First-principles data

Compound & Symmetry & Case & Functional & Remark & Energy relative to the Cm ordering with 50% unlike pairs [meV/atom] \\
\hline
Ag2CdGeSeTe3 & Aem2 & Cm order with 42% unlike pairs & r2SCAN & - & 1.067 \\
orthorhombic MgAg$_{2}$SnTe$_{3}$Se & Ama2, No. 40 & - & HSE06 & doubtful: it includes the strain energy of another functional's geometry & 3.474 \\
triclinic ordered Ga$_{0.375}$Al$_{0.625}$As & P1, No. 1 & - & LDA & doubtful: it includes the strain energy of another functional's geometry & 0.225 \\